DFT results

Formula, Space group, Case, Theory, Remark, Result
RuCoSi4, "P4/mmm, tetragonal", -, r2SCAN meta-GGA, -, density of states within about 0.2 eV of the Fermi level 0.357 states/eV per atom; shear modulus (Hill average) 69.53 GPa; Young's modulus (Hill average) 186.5 GPa; elastic constant C11 271.8 GPa; elastic constant C12 126.4 GPa; elastic constant C13 178.6 GPa
Hf3CN2, "C2/m, monoclinic", -, r2SCAN meta-GGA, -, density of states within about 0.4 eV of the Fermi level 0.234 states/eV per atom
MgTb2Mn2, "P4/mbm, tetragonal", -, DFT (PBE), -, lattice constant a 7.605 Å; lattice constant c 3.899 Å
AlGa5N6, "P-6m2, hexagonal", -, RPBE+D3, -, computed band gap 1.57 eV
BeCd2Se2Te, "P3m1, trigonal", -, DFT (PBEsol), -, hole mass (harmonic mean over directions) 0.226 m_e
TaSbO5, "Pm, monoclinic", -, r2SCAN meta-GGA, doubtful: it includes the strain energy of another functional's geometry, formation energy -2.25 eV/atom
Sc2Ga3BN6, Cm, -, PET-OMat-S (machine-learned potential), without LO-TO splitting, highest zone-center phonon frequency 977 cm-1
Cs2PbBrI5, "I4mm, tetragonal", -, PET-OMAD-S (machine-learned potential), without LO-TO splitting, highest zone-center phonon frequency 133 cm-1
NiZnSn2, "P-3m1, trigonal", "-3% biaxial strain in the (0001) plane, other dimensions held", DFT-LDA, without LO-TO splitting, highest zone-center phonon frequency 268 cm-1
WTiCN, "R3m, rhombohedral", -, SCAN, -, density of states within about 0.2 eV of the Fermi level 0.308 states/eV per atom; mean Fermi velocity 6.775 10⁵ m/s
Fe3PtNi4, "R-3m, rhombohedral", +2.25% biaxial strain in the (0001) plane, MACE-MPA-0 (machine-learned potential), -, "energy relative to the unstrained cell 12.51 meV/atom; mean in-plane stress, positive in tension 6.996 GPa"
zinc-blende GaSb, F-43m, +3% uniaxial strain along [111], r2SCAN meta-GGA, -, lowest optical phonon at the zone centre (negative if imaginary) 211.9 cm⁻¹